## Li$_2$MgCdSb$_2$ (space group P-4m2)
PBEsol results
computed band gap: 0.91 eV

## Ag2Al2STe3 (space group P1)
DD-r²SCANH results
computed band gap: 2.37 eV

## Pt$_7$Ni$_5$ (space group Pmm2), (010) in-plane biaxial strain of +1%
r2SCAN results
computed band gap: 0.00 eV

## GeTa$_2$Se$_4$ (space group C2/m)
r2SCAN results
computed band gap: 0.00 eV

## Ru$_6$CoAu (space group Pm-3)
LAK results
computed band gap: 0.00 eV

## CsMoSO$_6$ (space group P312)
HSE06 results
computed band gap: 1.81 eV

## C$_{34}$H$_{30}$N$_4$S$_2$ (space group P-1)
HSE06+D3(BJ) results
computed band gap: 0.81 eV

## MnCo$_2$Ga$_3$ (space group P4/mmm), using the MnCo$_2$Al$_3$ cell parameters
HSE06 results
computed band gap: 0.00 eV